Computed values

When Ir1 Sn1 in P-62m is calculated with DFT-r2SCAN, the phonon-limited resistivity at 300 K along the best direction is 2.01 μΩ cm, the ratio of the highest to the lowest resistivity by direction is 23.70, the phonon-limited resistivity at 77 K by Ziman's formula in r2SCAN is 1.06 μΩ cm, the rise of the phonon-limited resistivity with temperature at 300 K in r2SCAN is 0.35 % per K, the Drude lifetime of the electrons at 300 K in r2SCAN is 28.2 fs and the plasma energy in r2SCAN is 5.59 eV. When Al1 Li2 Pd1 in F-43m is calculated with DFT-PBEsol, the phonon-limited resistivity at 300 K along the best direction is 7.40 μΩ cm, the ratio of the highest to the lowest resistivity by direction is 1.00, the phonon-limited resistivity at 77 K by Ziman's formula is 1.01 μΩ cm, the rise of the phonon-limited resistivity with temperature at 300 K is 0.39 % per K, the Drude lifetime of the electrons at 300 K is 11.9 fs and the plasma energy in PBEsol is 7.45 eV. When L12 scandium trialuminide in Pm-3m is calculated with DFT-PBEsol, the phonon-limited resistivity at 300 K along the best direction is 6.39 μΩ cm, the ratio of the highest to the lowest resistivity by direction is 1.00, the phonon-limited resistivity at 77 K by Ziman's formula is 0.47 μΩ cm, the rise of the phonon-limited resistivity with temperature at 300 K is 0.41 % per K, the Drude lifetime of the electrons at 300 K is 23.0 fs and the plasma energy in PBEsol is 5.77 eV. When Sr1 Tl3 in P6_3/mmc is calculated with DFT-PBEsol, the phonon-limited resistivity at 300 K along the best direction is 34.69 μΩ cm, the ratio of the highest to the lowest resistivity by direction is 1.36, the phonon-limited resistivity at 77 K by Ziman's formula is 10.11 μΩ cm, the rise of the phonon-limited resistivity with temperature at 300 K is 0.337 % per K, the Drude lifetime of the electrons at 300 K is 4.5 fs and the plasma energy in PBEsol is 5.09 eV. We ran DFT-PBEsol on C2 Lu1 Ta1 in R-3m and found that its phonon-limited resistivity at 300 K along the best direction is 18.35 μΩ cm, its ratio of the highest to the lowest resistivity by direction is 1.21, its phonon-limited resistivity at 77 K by Ziman's formula is 2.04 μΩ cm, its rise of the phonon-limited resistivity with temperature at 300 K is 0.47 % per K, its Drude lifetime of the electrons at 300 K is 20.7 fs and its plasma energy in PBEsol is 3.38 eV. We ran DFT-PBEsol on NaSrAg2P2 in P-3m1 and found that its phonon-limited resistivity at 300 K along the best direction is 12.32 μΩ cm, its ratio of the highest to the lowest resistivity by direction is 61.16, its phonon-limited resistivity at 77 K by Ziman's formula is 2.85 μΩ cm, its rise of the phonon-limited resistivity with temperature at 300 K is 0.37 % per K, its Drude lifetime of the electrons at 300 K is 18.9 fs and its plasma energy in PBEsol is 3.76 eV. When YTe in P63/mmc is calculated with DFT-r2SCAN, the phonon-limited resistivity at 300 K along the best direction is 32.47 μΩ cm, the ratio of the highest to the lowest resistivity by direction is 1.71, the phonon-limited resistivity at 77 K by Ziman's formula in r2SCAN is 8.85 μΩ cm, the rise of the phonon-limited resistivity with temperature at 300 K in r2SCAN is 0.35 % per K, the Drude lifetime of the electrons at 300 K in r2SCAN is 9.2 fs and the plasma energy in r2SCAN is 3.43 eV. We ran DFT-PBEsol on Au2 Ge2 Lu1 Sc1 in P3m1 and found that its phonon-limited resistivity at 300 K along the best direction is 57.59 μΩ cm, its ratio of the highest to the lowest resistivity by direction is 2.55 and its resistivity at 300 K of a square wire 8 nm wide is 169.8 μΩ cm. We ran DFT-PBEsol on AlTi2N3 in I4/mmm and found that its phonon-limited resistivity at 300 K along the best direction is 12.52 μΩ cm, its ratio of the highest to the lowest resistivity by direction is 5.36, its phonon-limited resistivity at 77 K by Ziman's formula is 0.92 μΩ cm, its rise of the phonon-limited resistivity with temperature at 300 K is 0.46 % per K, its Drude lifetime of the electrons at 300 K is 8.6 fs and its plasma energy in PBEsol is 5.77 eV. We ran DFT-r2SCAN on Al2 Ga1 Pt2 in P-3m1 and found that its phonon-limited resistivity at 300 K along the best direction is 6.21 μΩ cm, its ratio of the highest to the lowest resistivity by direction is 2.24, its phonon-limited resistivity at 77 K by Ziman's formula in r2SCAN is 1.23 μΩ cm, its rise of the phonon-limited resistivity with temperature at 300 K in r2SCAN is 0.368 % per K, its Drude lifetime of the electrons at 300 K in r2SCAN is 20.5 fs and its plasma energy in r2SCAN is 5.60 eV. We ran DFT-PBEsol on Hf2SnC (hafnium tin carbide) in R-3m and found that its phonon-limited resistivity at 300 K along the best direction is 17.09 μΩ cm, its ratio of the highest to the lowest resistivity by direction is 3.17, its phonon-limited resistivity at 77 K by Ziman's formula is 3.83 μΩ cm, its rise of the phonon-limited resistivity with temperature at 300 K is 0.37 % per K, its Drude lifetime of the electrons at 300 K is 8.4 fs and its plasma energy in PBEsol is 5.14 eV. We ran DFT-PBEsol on CaCu in P63/mmc and found that its phonon-limited resistivity at 300 K along the best direction is 9.12 μΩ cm, its ratio of the highest to the lowest resistivity by direction is 1.16, its phonon-limited resistivity at 77 K by Ziman's formula is 1.79 μΩ cm, its rise of the phonon-limited resistivity with temperature at 300 K is 0.35 % per K, its Drude lifetime of the electrons at 300 K is 25.0 fs and its plasma energy in PBEsol is 4.53 eV. We ran DFT-PBEsol on ScZrHg in I4mm and found that its phonon-limited resistivity at 300 K along the best direction is 31.13 μΩ cm, its ratio of the highest to the lowest resistivity by direction is 1.80, its phonon-limited resistivity at 77 K by Ziman's formula is 6.40 μΩ cm, its rise of the phonon-limited resistivity with temperature at 300 K is 0.36 % per K, its Drude lifetime of the electrons at 300 K is 14.0 fs and its plasma energy in PBEsol is 3.10 eV. When D022 niobium trialuminide is calculated with DFT-PBEsol, the phonon-limited resistivity at 300 K along the best direction is 19.58 μΩ cm, the ratio of the highest to the lowest resistivity by direction is 1.22, the resistivity at 300 K of a square wire 8 nm wide is 71.8 μΩ cm and the product of density and phonon-limited resistivity at 300 K is 101.7 μΩ cm g/cm³. We ran DFT-PBEsol on Bi1 Hg1 Na1 in F-43m and found that its phonon-limited resistivity at 300 K along the best direction is 19.22 μΩ cm, its ratio of the highest to the lowest resistivity by direction is 1.00, its phonon-limited resistivity at 77 K by Ziman's formula is 4.24 μΩ cm, its rise of the phonon-limited resistivity with temperature at 300 K is 0.34 % per K, its Drude lifetime of the electrons at 300 K is 29.0 fs and its plasma energy in PBEsol is 2.96 eV. When cuprostibite (dicopper antimonide) is calculated with DFT-r2SCAN, the phonon-limited resistivity at 300 K along the best direction is 8.81 μΩ cm, the ratio of the highest to the lowest resistivity by direction is 1.27, the phonon-limited resistivity at 77 K by Ziman's formula in r2SCAN is 1.83 μΩ cm, the rise of the phonon-limited resistivity with temperature at 300 K in r2SCAN is 0.35 % per K, the Drude lifetime of the electrons at 300 K in r2SCAN is 12.1 fs and the plasma energy in r2SCAN is 6.53 eV. When Au1 Nb1 Pt1 in Imm2 is calculated with DFT-PBEsol, the phonon-limited resistivity at 300 K along the best direction is 15.39 μΩ cm, the ratio of the highest to the lowest resistivity by direction is 2.61, the phonon-limited resistivity at 77 K by Ziman's formula is 3.57 μΩ cm, the rise of the phonon-limited resistivity with temperature at 300 K is 0.36 % per K, the Drude lifetime of the electrons at 300 K is 8.5 fs and the plasma energy in PBEsol is 5.11 eV. We ran DFT-PBEsol on Bi1 La1 Sn1 in Cmcm and found that its phonon-limited resistivity at 300 K along the best direction is 13.72 μΩ cm, its ratio of the highest to the lowest resistivity by direction is 5.03, its phonon-limited resistivity at 77 K by Ziman's formula is 4.06 μΩ cm, its rise of the phonon-limited resistivity with temperature at 300 K is 0.34 % per K, its Drude lifetime of the electrons at 300 K is 12.0 fs and its plasma energy in PBEsol is 4.57 eV. When SrCuSi in P63/mmc is calculated with DFT-PBEsol, the phonon-limited resistivity at 300 K along the best direction is 16.05 μΩ cm, the ratio of the highest to the lowest resistivity by direction is 20.40, the phonon-limited resistivity at 77 K by Ziman's formula is 3.59 μΩ cm, the rise of the phonon-limited resistivity with temperature at 300 K is 0.37 % per K, the Drude lifetime of the electrons at 300 K is 8.9 fs and the plasma energy in PBEsol is 4.84 eV. We ran DFT-PBEsol on Cu1 Sc1 Sn1 in P6_3mc and found that its phonon-limited resistivity at 300 K along the best direction is 14.96 μΩ cm, its ratio of the highest to the lowest resistivity by direction is 2.77, its phonon-limited resistivity at 77 K by Ziman's formula is 2.75 μΩ cm, its rise of the phonon-limited resistivity with temperature at 300 K is 0.37 % per K, its Drude lifetime of the electrons at 300 K is 54.2 fs and its plasma energy in PBEsol is 2.18 eV. We ran DFT-r2SCAN on PrPd2Ag7 in P4/mmm and found that its phonon-limited resistivity at 300 K along the best direction is 7.34 μΩ cm, its ratio of the highest to the lowest resistivity by direction is 2.24, its phonon-limited resistivity at 77 K by Ziman's formula in r2SCAN is 1.78 μΩ cm, its rise of the phonon-limited resistivity with temperature at 300 K in r2SCAN is 0.347 % per K, its Drude lifetime of the electrons at 300 K in r2SCAN is 24.2 fs and its plasma energy in r2SCAN is 4.74 eV. When Cu6 Sb1 in P4/mmm is calculated with DFT-PBEsol, the phonon-limited resistivity at 300 K along the best direction is 6.05 μΩ cm, the ratio of the highest to the lowest resistivity by direction is 1.34, the phonon-limited resistivity at 77 K by Ziman's formula is 1.42 μΩ cm, the rise of the phonon-limited resistivity with temperature at 300 K is 0.35 % per K, the Drude lifetime of the electrons at 300 K is 12.9 fs and the plasma energy in PBEsol is 7.22 eV. We ran DFT-r2SCAN on Cu1 Ir1 Li2 in P-6m2 and found that its phonon-limited resistivity at 300 K along the best direction is 7.97 μΩ cm, its ratio of the highest to the lowest resistivity by direction is 10.26, its phonon-limited resistivity at 77 K by Ziman's formula in r2SCAN is 1.91 μΩ cm, its rise of the phonon-limited resistivity with temperature at 300 K in r2SCAN is 0.36 % per K, its Drude lifetime of the electrons at 300 K in r2SCAN is 9.3 fs and its plasma energy in r2SCAN is 6.78 eV. When HfSb2 in I4/mcm is calculated with DFT-PBEsol, the phonon-limited resistivity at 300 K along the best direction is 53.82 μΩ cm, the ratio of the highest to the lowest resistivity by direction is 1.15, the phonon-limited resistivity at 77 K by Ziman's formula is 11.23 μΩ cm, the rise of the phonon-limited resistivity with temperature at 300 K is 0.35 % per K, the Drude lifetime of the electrons at 300 K is 29.8 fs and the plasma energy in PBEsol is 1.67 eV. When LiLaSb2 in P4/nmm is calculated with DFT-PBEsol, the phonon-limited resistivity at 300 K along the best direction is 20.56 μΩ cm, the ratio of the highest to the lowest resistivity by direction is 16.05 and the resistivity at 300 K of a square wire 8 nm wide is 43.2 μΩ cm. When Cd1 Pb1 Yb2 in P4/mmm is calculated with DFT-PBEsol, the phonon-limited resistivity at 300 K along the best direction is 14.05 μΩ cm, the ratio of the highest to the lowest resistivity by direction is 1.44, the phonon-limited resistivity at 77 K by Ziman's formula is 3.56 μΩ cm, the rise of the phonon-limited resistivity with temperature at 300 K is 0.339 % per K, the Drude lifetime of the electrons at 300 K is 18.7 fs and the plasma energy in PBEsol is 4.09 eV. When Ga1 Ni1 in P6/mmm is calculated with DFT-PBEsol, the phonon-limited resistivity at 300 K along the best direction is 2.87 μΩ cm, the ratio of the highest to the lowest resistivity by direction is 8.36, the phonon-limited resistivity at 77 K by Ziman's formula is 0.99 μΩ cm, the rise of the phonon-limited resistivity with temperature at 300 K is 0.37 % per K, the Drude lifetime of the electrons at 300 K is 23.1 fs and the plasma energy in PBEsol is 5.52 eV. When LuAu2In in Fm-3m is calculated with DFT-PBEsol, the phonon-limited resistivity at 300 K along the best direction is 16.69 μΩ cm, the ratio of the highest to the lowest resistivity by direction is 1.00, the phonon-limited resistivity at 77 K by Ziman's formula is 3.83 μΩ cm, the rise of the phonon-limited resistivity with temperature at 300 K is 0.34 % per K, the Drude lifetime of the electrons at 300 K is 6.5 fs and the plasma energy in PBEsol is 6.69 eV. We ran DFT-PBEsol on Ti4InC2S in P-6m2 and found that its phonon-limited resistivity at 300 K along the best direction is 13.79 μΩ cm, its ratio of the highest to the lowest resistivity by direction is 2.39, its phonon-limited resistivity at 77 K by Ziman's formula is 1.39 μΩ cm, its rise of the phonon-limited resistivity with temperature at 300 K is 0.44 % per K, its Drude lifetime of the electrons at 300 K is 33.5 fs and its plasma energy in PBEsol is 2.92 eV. When B4 Mn2 V1 in Immm is calculated with DFT-PBEsol, the phonon-limited resistivity at 300 K along the best direction is 13.88 μΩ cm, the mean spin polarisation of a current that phonons alone scatter is 19 %, the size of the mean spin polarisation of a current that phonons alone scatter is 19 % and the largest spin polarisation along any direction of a current that phonons alone scatter is 45 %. When C1 In1 Ti1 Zr1 in P-6m2 is calculated with DFT-PBEsol, the phonon-limited resistivity at 300 K along the best direction is 9.99 μΩ cm, the ratio of the highest to the lowest resistivity by direction is 5.40, the phonon-limited resistivity at 77 K by Ziman's formula is 1.61 μΩ cm, the rise of the phonon-limited resistivity with temperature at 300 K is 0.40 % per K, the Drude lifetime of the electrons at 300 K is 27.7 fs and the plasma energy in PBEsol is 3.59 eV. When B2 Ir3 Sr1 in P6/mmm is calculated with DFT-PBEsol, the phonon-limited resistivity at 300 K along the best direction is 12.33 μΩ cm, the ratio of the highest to the lowest resistivity by direction is 1.01, the phonon-limited resistivity at 77 K by Ziman's formula is 1.76 μΩ cm, the rise of the phonon-limited resistivity with temperature at 300 K is 0.41 % per K, the Drude lifetime of the electrons at 300 K is 24.9 fs and the plasma energy in PBEsol is 3.98 eV.